Simulation summary

When Ti3ZrC3 (Cmcm, no. 63) is calculated with PBEsol (remark: without LO-TO splitting), the highest Γ-point phonon frequency is 675 cm^-1.

We ran MACE-MPA-0 (machine-learned potential) on Sr4ZnCdPb4O2S12 (P-4, no. 81) (remark: without LO-TO splitting) and found that its highest Γ-point phonon frequency is 479 cm^-1.